First-principles data

## ordered Hf0.75Zr0.25O2 [Cmmm], P = 5 GPa
DFT-r2SCAN results
remark: doubtful
hole mass (harmonic mean over directions): 0.706 m_e